Computed values

Crystal	Symmetry	Case	Functional	Remark	Result
Si (silicon)	Fd-3m	iridium impurity on a silicon site at a pure-edge Lomer dislocation, Burgers vector 1/2⟨110⟩, line along ⟨110⟩, glide plane (001), core structure: 5/7 ring, one defect per 15.4 Å of line	r2SCAN	this method missed its lab check; may be much too strong, as the cell's other dislocations add to the shear; the crystal between the cell's cores is strongly sheared	defect–dislocation binding energy at E_F = E_V + 0.21 eV, positive for attraction 0.37 eV; defect–dislocation binding energy at E_F = E_V + 0.54 eV, positive for attraction 0.93 eV
AlSb	F-43m	Fe on Al's site at the Sb core of the 30° Shockley partial, Burgers vector 1/6⟨112⟩, line along ⟨110⟩, glide plane (111), core structure: glide set, with its core atoms paired along the line, one defect per 17.5 Å of line	r2SCAN	this method missed its lab check in Si; includes the potential of a charged line, which depends on the cell	defect–dislocation interaction energy at defect charge q = -1, with attraction counted as positive 0.50 eV